## Fe3MnNi3Pt [Imm2, #44], under biaxial strain of -1% in the (001) plane
DFT-r2SCAN results
maximum first-shell bond length around iron: 2.632 Å
out-of-plane strain normal to (001): 1.147 %